Simulation summary

At the r2SCAN+rVV10 level, Zr3Ni2S6 [No. 161] shows a net magnetic moment of 0.00 μB per atom.
According to linear response in r2SCAN, PdP3 (palladium triphosphide) [No. 204] (spin-orbit: if heavy) has an electron-phonon coupling λ of 0.65.
At the r2SCAN level, Tl2O (thallium(I) oxide) [No. 227] shows a density of 10.27 g/cm³, an energy above competing phases of 18 meV/atom and a cohesive energy of 2.98 eV/atom. Experimentally, Tl2O (R-3m) has a cohesive energy of 2.69 eV per atom (heats of formation). Experimentally, Tl2O (rhombohedral, R-3m) has a density of 10.36 g/cm³.
According to HSE06, Ba2AlNbO6 (barium aluminum niobate) [No. 225] has a theoretical band gap of 4.60 eV.
At the Boltzmann equation in r2SCAN, with B's mass set to 27 level, AlCrB2O6 [No. 148] (temperature: 300, grain: 20, mass of: B, mass: 27.0) shows a mean width of the phonons, as a share of their frequency, at 300 K by the Boltzmann equation in r2SCAN, with one element's mass changed of 0.59 %, a share of the lattice thermal conductivity that is tunnelling between modes at 300 K by the Boltzmann equation in r2SCAN, with one element's mass changed of 0.86 %, a share of the heat-carrying phonons' scattering that is by four-phonon collisions at 300 K by the Boltzmann equation in r2SCAN, with one element's mass changed of 1.8 % and a free path beyond which half of the heat is carried at 300 K by the Boltzmann equation in r2SCAN, with one element's mass changed of 54.7 nm.
At the HSE06 level, Zn3Se2Cl2 [No. 115] shows a net magnetic moment of 0.00 μB per atom.
According to r2SCAN, for the best-conducting or the mean polarisation, Cd4BaLi2 [No. 139] has an energy of the lowest plasmon for the best-conducting or the mean polarisation of 8.38 eV.
At the perturbation theory (r2SCAN) level, AlGaO3 [No. 148] (temperature: 300, bands: hse06, carriers: electrons, doping: 19) shows an electronic permittivity, as AMSET was given it of 3.5.